Al on Ga's site with added F near the interface of amorphous SiO2 on amorphous InGaZnO4 (model 2), 2.3 Å into the amorphous InGaZnO4 from interface 1 by TASK (remark: one site in one model; shallow levels aren't counted; the passivant doesn't stay bonded at the defect; includes a wider rearrangement of the stack; its depth differs with its charge) => stable charge with the Fermi level at the VBM of amorphous InGaZnO4 2 e, stable charge with the Fermi level at the CBM of amorphous InGaZnO4 -1 e
V_O with added N near the a-Al$_{2}$O$_{3}$/a-InGaZnO$_{4}$ interface, 1.6 Å into the amorphous InGaZnO4 from interface 2 by r2SCAN (remark: one site in one model; shallow levels aren't counted; includes a wider rearrangement of the stack) => stable charge with the Fermi level at the VBM of amorphous InGaZnO4 4 e, stable charge with the Fermi level at the CBM of amorphous InGaZnO4 -1 e